Task: estimate the HSE06 result for C10H16N2O8Pd (P1).
Answer: computed band gap E_g 4.37 eV

Q: What does PBEsol give for γ-CsPbI3 (ε_biax = +1.5% in the (001) plane, all other strains zero)?
A: The computed band gap E_g is 2.37 eV.